{"formula": "*MoO2Br2 → *MoO2Br + *Br on Mo(110) predosed with bromine to 5.3 atoms nm⁻²", "case": "lateral cell area: 1.12 nm²", "xc": "harmonic transition-state theory on rev-vdW-DF2", "remark": "this method missed its lab check on clean surfaces' barriers; the barrier may be too high, as the path starts above the reactants' lowest state; the layer rearranges into a higher form than its reference, and a lower one may exist; may be too fast, as any rise to the separated fragments isn't counted", "log10 γ (reaction probability per gas-phase collision with the surface, no blocking by the layer, 300 °C)": 0.0}